{"compound": "Mg4SiGe", "space_group": "P4/mmm", "method": "r2SCAN0", "calculated band-gap energy [eV]": 1.2}